Formula & System & Theory & Remark & Bader charge of Cl (ground state) [e] & Bader charge of Cl (with the core hole, counting its charge) [e] & Adsorbate's gain of Bader electrons with the core hole (which overstates the charge transfer) \\
\hline
Ir(111)-(2×2) with 0.25 ML of O in fcc sites & Cl atom (bonded to Si, and to Ir of the surface) of intact adsorbed SiCl4, areal coverage of 0.98 per square nanometer & r2SCAN on r2SCAN+rVV10 geometries & at best metastable, as a reacted form is lower & -0.68 & -0.07 & 0.36 \\